DFT results

| Formula | Space group | lab value | Method | Result |
|---|---|---|---|---|
| monoclinic Al5Ga6 | C2/m | - | r2SCAN | imaginary part of the interband dielectric function at 0.5 eV 225; imaginary part of the interband dielectric function at 0.75 eV 126; imaginary part of the interband dielectric function at 1 eV 92; imaginary part of the interband dielectric function at 1.25 eV 71; imaginary part of the interband dielectric function at 1.5 eV 55; imaginary part of the interband dielectric function at 2 eV 30 |
| trigonal Bi2Ag5O6 | P-31m | - | r2SCAN | O quadrupolar coupling constant CQ (absolute value) 1.69 MHz; maximum oxygen nuclear quadrupole resonance (NQR) frequency 0.465 MHz |
| tetragonal GaZn2Cu | P4/mmm | - | r2SCAN | Zn quadrupolar coupling constant CQ (absolute value) 12.0 MHz; maximum zinc nuclear quadrupole resonance (NQR) frequency 3.59 MHz; electric field gradient Vzz at Ga -7.77 ×10²¹ V/m²; asymmetry parameter η of the Ga EFG tensor 0.00; Ga quadrupolar coupling constant CQ (absolute value) 32.1 MHz; maximum gallium nuclear quadrupole resonance (NQR) frequency 16.1 MHz |
| orthorhombic CuO2F | Pmn21 | - | r2SCAN | conduction-band density-of-states effective mass 2.4 m_e; effective conduction band density of states (300 K) 9.6e+19 per cm³; ΔE to next CB (same spin) 0.14 eV; effective mass of holes 2.8 m_e; mdh* 6.8 m_e; effective valence band density of states (300 K) 4.4e+20 per cm³ |
| monoclinic CuYF5 | C2/c | - | r2SCAN+U | shortest Cu–F distance 1.87 Å; shortest Y–F distance 2.16 Å |
| Pa2N3H | C2/m | - | r2SCAN | formation energy from the elements -1.7 eV atom⁻¹ |
| tetragonal Pt2Sc2Ba | I4/mmm | - | r2SCAN | free-carrier plasma frequency 2.74 eV; root mean square (RMS) electron velocity on the Fermi surface 3.15 ×10⁵ m/s; ρ0 × λ 24.9 ×10⁻¹⁶ Ω m²; lowest plasma frequency ωp 2.11 eV; ħω_p (max) 3.01 eV; figure of merit ρλ along the optimal transport axis 22.2 ×10⁻¹⁶ Ω m² |
| monoclinic V2MnO4 | P21/c | V2MnO4 (cubic spinel, Fd-3m): density = 4.7 g/cm³ (pycnometry) | r2SCAN+U | distance to the convex hull 67 meV/atom; mass per unit volume 5.20 g/cm³ |